First-principles data

r2SCAN+rVV10 gives the etch step (*O)3Si(CH3) + HCl(g) → (*O)2SiCl(CH3) + *OH (HCl breaking the Si-O back bond) on amorphous SiO2 with 4.1 × 10¹⁴ Si-CH3 groups/cm² (reacting Si initially has nearest neighbors O at 1.62, 1.64 and 1.67 Å and C at 1.85 Å and loses its bond to the one at 1.62 Å, 1.45 nm² cell) (remark: may include the release of crowding strain; one patch of a glass that a learned potential made; one site of one small amorphous model) a calculated gap of the thin slab with its surface states (with the products adsorbed) of 5.85 eV.

r2SCAN+rVV10//rev-vdW-DF2 predicts that the reaction RhCl(CO)2(g) + Al(CH3)3(g) → Rh(s) + Al(CH3)2Cl(g) + 2 CO(g) + CH3(g) (remark: this method missed its lab check, putting depositions too far uphill) has an electronic reaction energy of 0.89 eV, a reaction free energy with each gas at 1 bar (200 °C) of -0.49 eV, a reaction free energy with each gas at 1 bar (300 °C) of -0.75 eV and a reaction free energy with each gas at 1 bar (400 °C) of -1.00 eV.

ωB97M-V//r2SCAN+rVV10 predicts that the reaction N-[C4H8O]* + Hf(MeCp)2Me(OMe) → N-Hf(MeCp)2(OMe)* + [C4H8O]Me* (Hf(MeCp)2Me(OMe) = methoxo(methyl)bis(methylcyclopentadienyl)hafnium) at a full inhibitor layer of butanal (bound by butanal → C4H8O*; 0.9 per nm²) on amorphous Si3N4 with 4.3 NH2 and 4.3 NH per nm² (1.16 nm² cell) (remark: not checked against measurements; a structure isn't fully relaxed; from a constrained structure, not a true saddle; its edge-sharing tetrahedra may be unusually reactive; one patch of a glass that a learned potential made; the slab has a lower form) has a transition-state energy (relative to the separated reactants) of 3.55 eV and an activation barrier (from the adsorbed state) of 4.80 eV.

PBEsol on HSE06 geometries gives O on N's site next to a vacancy of N in Si2N2O (space group Cmc21) (charge -1, spin 1/2, about C1 symmetry, nucleus: Si with 1 O at 1.63 Å and 3 N at 1.71 to 1.73 Å, 5.26 Å from the atom with the most spin) a net spin on the atom (in its Voronoi cell) of 0.015 electrons.

r2SCAN+rVV10 predicts that TiN(111), with a full layer of O in the places of the next N, after adsorbing 19.4 Cl per nm² (0.93 nm² cell) (remark: a rebuilt layer, which a real surface needn't reach) has a mean Bader charge before the modification (lifted surface Ti bonded to 3 Cl of the added atoms) of 2.09 e, a mean Bader charge after the modification (lifted surface Ti bonded to 3 Cl of the added atoms) of 2.15 e, a mean length of the intact back bonds to O before the modification (lifted surface Ti bonded to 3 Cl of the added atoms) of 1.957 Å and a mean length of the intact back bonds to O after the modification (lifted surface Ti bonded to 3 Cl of the added atoms) of 1.885 Å.

rev-vdW-DF2//r2SCAN+rVV10 gives the reaction H* + H* → H2(g) (recombinative desorption) at the two atoms of one dimer (Ge-H and Ge-H) on otherwise clean Ge0.875Sn0.125(001)-2×1, strained to the lattice of Ge (−1.9%) (2.56 nm² cell) (remark: r2SCAN+rVV10 missed its lab check on barriers; a higher saddle may lie on the way; one random arrangement of the alloy; other bonds change too; the surface rearranged as it relaxed) an activation barrier of 1.67 eV and a reverse barrier (from the adsorbed products) of 0.95 eV.

binary-encounter-Bethe (BEB) theory on Hartree-Fock orbitals with an ωB97M-V threshold gives gaseous AsH2(SiH3) (name: (silyl)arsine) (remark: not checked against measurements) a total electron-impact ionization cross section at 10 eV of 0.0647 Å², a total electron-impact ionization cross section at 12 eV of 0.552 Å², a total electron-impact ionization cross section at 15 eV of 1.94 Å², a total electron-impact ionization cross section at 20 eV of 4.39 Å², a total electron-impact ionization cross section at 30 eV of 7.43 Å² and a total electron-impact ionization cross section at 50 eV of 9.19 Å².

r2SCAN+rVV10 on rescaled rev-vdW-DF2 geometries gives Ru in place of one Ni atom 0.1 Å below the Ni/Si-terminated NiSi(010) surface (axes b < a < c) (remark: the same calculation in rev-vdW-DF2 missed its lab check on pure metals) a substitution energy (Ru taken from solid Ru, Ni returned to ferromagnetic solid Ni) of 0.26 eV and a segregation energy (from the like site 5.0 Å deep, negative if this site is favored) of 0.20 eV.

binary-encounter-Bethe (BEB) theory on Hartree-Fock orbitals with an ωB97M-V threshold predicts that gaseous VO(OMe) (name: methoxooxovanadium) (remark: not checked against measurements; its ionization threshold is unsure; Hartree-Fock's electronic state may differ from DFT's) has an electron-impact ionization rate coefficient (Maxwellian electrons, kT = 2 eV) of 2.8e-16 m³/s, an electron-impact ionization rate coefficient (Maxwellian electrons, kT = 3 eV) of 2e-15 m³/s, an electron-impact ionization rate coefficient (Maxwellian electrons, kT = 5 eV) of 1.2e-14 m³/s and an electron-impact ionization rate coefficient (Maxwellian electrons, kT = 10 eV) of 6.3e-14 m³/s.

r2SCAN-D4/SMD//B3LYP-D4 predicts that the aqueous reaction of the H2PO4⁻ ion with B(OH)2-OSi(OH)3 (a model cluster for borosilicate glass) that breaks the B–O bond (3 additional explicit H₂O, etchant at 1 mol L⁻¹, associative reaction path) (remark: this method missed its lab check; the change with temperature is unreliable) has a log10 of the Eyring rate per bond in s⁻¹ (80 °C, 1 mol/L of etchant) of 6.6 and a log10 of the Eyring rate per bond in s⁻¹ (160 °C, 1 mol/L of etchant) of 6.3.

r²SCAN gives a Ga atom (bonded to 4 O; 3.65 Å from the defect) at interstitial H (charge +1; as a hydroxyl; nearest metals Ga at 2.4 Å, In at 2.7 Å, In at 2.7 Å, Ga at 3.0 Å and Zn at 3.3 Å) in non-crystalline In–Ga–Zn oxide with [In]:[Ga]:[Zn] = 1:3:2 (remark: such values missed their lab check; a learned potential made the glass) a quadrupole coupling C_Q of ⁷¹Ga of 14.1 MHz and a field-gradient asymmetry η of 0.24.

r2SCAN on r2SCAN+rVV10 geometries gives an unsupported 8-cation-layer HfO2 (011) slab cleaved from the monoclinic P21/c phase (pristine surface, (1×2) cell) (remark: not checked against measurements) a surface energy (mean of both faces) of 1.75 J/m², an energy relative to the bulk monoclinic (P21/c) phase of 509.4 meV per cation and a magnitude of the difference between its faces' vacuum levels of 0.00 eV.

HSE06 on r2SCAN geometries predicts that an In atom (bonded to 5 O at 2.05 to 2.26 Å) in non-crystalline In–Ga–Zn oxide with [In]:[Ga]:[Zn] = 1:1:2 (defect-free, melt-quenched sample 6) (remark: such values missed their lab check, which had only other elements; a learned potential made the glass) has a quadrupole coupling C_Q of ¹¹⁵In of -202 MHz.

optB88-vdW//rev-vdW-DF2 gives CH3CHOH adsorbed on the W (110) facet (remark: the same calculation in rev-vdW-DF2 missed its lab check) a formation energy (against CH4(g), H2O(g) and H2(g)) of 0.92 eV.

harmonic transition-state theory on r2SCAN+rVV10//rev-vdW-DF2 predicts that the reaction Al(iPr-amd)I* → Al(iPr-amd)* + I* on Al/Ni-terminated NiAl(110) (iPr-amd: N,N'-diisopropylacetamidinate) (remark: the same calculation in rev-vdW-DF2 missed its lab check on barriers) has a log10 of the backward rate constant in s⁻¹ (300 °C, per site at unit coverages) of 9.4.

r2SCAN with a full core hole predicts that an O atom (neighbours Ga at 1.90 Å (which has 4 O), Zn at 2.14 Å (4 O), In at 2.18 Å (4 O), Zn at 2.22 Å (4 O); 2.51 Å from the defect) at an O vacancy (charge +2; the missing O was bonded to 1 Ga and 3 Zn; nearest metals Zn at 2.1 Å, Zn at 2.1 Å, Ga at 2.1 Å, Zn at 2.3 Å and Ga at 3.1 Å) in amorphous-phase InGaZnO4 (remark: such values missed their lab check; a learned potential made the glass) has a shift of the onset of the O K-edge absorption (relative to the same atom without the defect) of 0.15 eV and a shift of the centroid of the O K-edge absorption (relative to the same atom without the defect) of -0.41 eV.